First-principles data

Crystal & Symmetry & System & Functional & Remark & ⁶⁹Ga isotropic hyperfine coupling [MHz] & b(⁶⁹Ga) (axial hf term, A∥ = a + 2b) [MHz] \\
\hline
β-gallium sesquioxide & C2/m, no. 12 & copper atom occupying a gallium lattice site, charge 0, spin 1, on the Ga site with 6 O at a mean 2.00 Å, about Cs symmetry, nucleus: Ga with 6 O at 1.94 to 2.08 Å, 3.04 Å from the atom with the most spin, mean of 2 alike & HSE06 & the isotropic part lacks core polarization & -16.9 & 0.42 \\
wurtzite GaN & P63mc & Li on Ga's site, charge +1, spin 3/2, about Cs symmetry, nucleus: Ga with 4 N at 1.92 to 1.95 Å, 1.95 Å from the atom with the most spin, mean of 4 alike & r2SCAN on HSE06 geometries & a lower, rearranged state exists; the ground state is unsure; the isotropic part lacks core polarization; in a test radical the isotropic part was over 25% off the all-electron value & -35.4 & 0.60 \\